DFT results

Task: estimate the PBEsol ΔSCF on r²SCAN+rVV10 geometries result for a surface In atom (bonded to 3 O, and to C of the adsorbate; 0.5 Å below the adsorbate-free surface's top heavy atom) beside reacted ZnMe2 (split into CH3Zn (on O) and CH3 (on In)) on bare a-InGaZnO4 (coverage 0.86 per nm²) (remark: its lab check passed, but had no case like this; one small patch, and a learned potential made the glass; its calibration, in a metal, may not carry over; other products may be lower).
Answer: In 3d5/2 XPS binding energy referred to the vacuum level of the surface before adsorption and calibrated to a single measured peak 450.17 eV

Q: What does HSE06 ΔSCF on r²SCAN+rVV10 geometries give for a surface In atom (bonded to 5 O, and to N of the adsorbate; 1.2 Å below the adsorbate-free surface's top heavy atom) beside the adsorbed product of the step OH* + aniline → NHPh* + H2O on bixbyite (Ia-3) In2O3 with a hydroxylated (111) face carrying bridging OH at an areal density of 3.4 nm⁻² (coverage 0.56 per nm²) (remark: its calibration, in a metal, may not carry over; the product may have lower forms)?
A: The In 3d5/2 XPS binding energy referred to the vacuum level of the surface before adsorption and calibrated to a single measured peak is 448.38 eV.